Calculations on ErNiC2 (Amm2) with MACE-MPA-0 (machine-learned potential) yield a V/N of 12.0 Å3/atom.
With CAM-B3LYP, we obtain for Pb4Sn4Se2TeS5 (Immm) a V/N of 28.7 Å3/atom.
Calculations on ordered Cd0.6Hg0.4S (Imm2) with r2SCAN yield a V/N of 25.7 Å3/atom.
Calculations on La3MoW2N6 (C2/m) with r2SCAN yield a V/N of 14.4 Å3/atom.
With r²SCAN+D3(BJ), we obtain for HfZr2TiS8 (P2) a V/N of 21.7 Å3/atom.
With r2SCAN, we obtain for Zn2SnGeP4 (Pm) a V/N of 21.3 Å3/atom.
Calculations on LaRh4Sn6 (I-42m) with r2SCAN yield a V/N of 21.6 Å3/atom.
With rev-vdW-DF2, we obtain for WMoS2Te2 (Pm) a V/N of 21.3 Å3/atom.
With r2SCAN, we obtain for Sc5Sb3AsS (Imm2) a V/N of 23.0 Å3/atom.
Calculations on WSeO6 (P312) with PBEsol yield a V/N of 10.2 Å3/atom.
With MACE-MPA-0 (machine-learned potential), we obtain for HoPtSi (Pnma) a V/N of 18.6 Å3/atom.
With PET-MAD-S 1.6 (machine-learned potential), we obtain for Ti4VAl (Amm2) a V/N of 16.3 Å3/atom.